{"formula": "Ru", "sg": "P6₃/mmc, #194", "case": "cleavage through a sheet of In on Ru sites in the (0001) plane, 3.95 In atoms/nm² (1 per 4 primitive surface cells), charge-neutral supercell, cleaved between atomic layers 2.13 Å apart", "xc": "RPBE on rescaled r2SCAN geometries", "remark": "the same calculation in r2SCAN missed its lab check; may be of another magnetic state", "change in the relaxed work of separation per In atom (its segregation energy from the crystal to the new surface, negative if it embrittles) [eV]": -2.28, "relative change in the relaxed work of separation (from the pure crystal's) [%]": -28.9}
{"formula": "wurtzite ZnO", "sg": "P63mc", "case": "Cu on Zn's site next to Mg on Zn's site, charge +1, spin 1, about C1 symmetry, nucleus: O with 1 Cu at 1.89 Å, 1 Mg at 1.97 Å and 2 Zn at 2.03 to 2.04 Å, 1.89 Å from the atom with the most spin", "xc": "PBEsol on HSE06 geometries", "isotropic ¹⁷O hyperfine coupling a [MHz]": -6.21, "axial ¹⁷O hyperfine coupling b (A∥ = a + 2b) [MHz]": -7.16, "net spin on the atom (in its Voronoi cell) [electrons]": 0.141}
{"formula": "4H-SiC", "sg": "P6₃mc, #186", "case": "Cl_C–As_Si pair, 4H polytype, charge state +1, point group Cs", "xc": "HSE06 at r2SCAN's lattice", "mean distance from Cl to 2 Si neighbours (for the defect's Cl) [Å]": 2.205}
{"formula": "silicon (001)-2x1 passivated with chlorine except at the sites involved", "case": "reaction SnCl2(g) → SnCl2* (addition to dangling bonds; the Sn atom bridges the two sites) at the two atoms of one dimer (bare Ge and bare Ge), calculated in a cell of 2.36 square nanometers", "xc": "r2SCAN+rVV10", "change in the cell's outward dipole (with the products adsorbed, from the surface before the step) [e Å]": -0.23}